DFT results

* Ba₂NBr [R3̄m]: DFT-PBEsol lowest zone-centre optic mode frequency (negative when imaginary) 61.97 1/cm
* Li2NbBiO6 [R-3]: DFT-PBEsol lowest zone-centre optic mode frequency (negative when imaginary) 124.0 1/cm
* SnMoS4 [P-6m2], +0.75% biaxial strain in the (0001) plane: PET-MAD-S 1.6+D3(BJ) (machine-learned potential) lowest zone-centre optic mode frequency (negative when imaginary) 10.64 1/cm
* Ga₂InYN₄ [R3m]: PET-MAD-S 1.6 (machine-learned potential) lowest zone-centre optic mode frequency (negative when imaginary) -141.5 1/cm
* Sn₅C₃ [P4̄3m]: DFT (r2SCAN) lowest zone-centre optic mode frequency (negative when imaginary) 76.67 1/cm
* AlZr₅SiC₃ [R3m]: SevenNet-l3i5 (machine-learned potential) lowest zone-centre optic mode frequency (negative when imaginary) 63.34 1/cm
* SnZrSr₂O₆ [C2/m]: MACE-MPA-0 (machine-learned potential) lowest zone-centre optic mode frequency (negative when imaginary) 74.78 1/cm
* TiAl [P-6m2], +1.6% biaxial strain in the (11-20) plane: EAM (force field) lowest zone-centre optic mode frequency (negative when imaginary) 73.33 1/cm
* NbP [I4₁md], biaxial ε∥ = -4.5%, (100) plane: PET-MAD-S 1.6+D3(BJ) (machine-learned potential) lowest zone-centre optic mode frequency (negative when imaginary) 192.2 1/cm
* InBNP [P3m1]: DFT-PBEsol lowest zone-centre optic mode frequency (negative when imaginary) 127.6 1/cm
* B2 AlPt, biaxial ε∥ = -0.75%, (001) plane: PET-OMAD-S (machine-learned potential) lowest zone-centre optic mode frequency (negative when imaginary) 223.1 1/cm
* dhcp Cu: DFT (r2SCAN) lowest zone-centre optic mode frequency (negative when imaginary) 77.48 1/cm
* Mo₃ZrS₈ [Pmm2]: GFN1-xTB (tight binding) (remark: doubtful: it relaxed to a cell whose proportions differ from the given one's by over 8%) lowest zone-centre optic mode frequency (negative when imaginary) 22.20 1/cm
* Zn₃Co₃As₂ [Pmm2]: MACE-MPA-0 (machine-learned potential) lowest zone-centre optic mode frequency (negative when imaginary) 16.41 1/cm
* Al₃Ni₂Co₂ [R3̄m]: MEAM (force field) lowest zone-centre optic mode frequency (negative when imaginary) 69.58 1/cm
* ScGaO3 [R32], on the lattice of ScAlO3: DFT-PBE lowest zone-centre optic mode frequency (negative when imaginary) 183.5 1/cm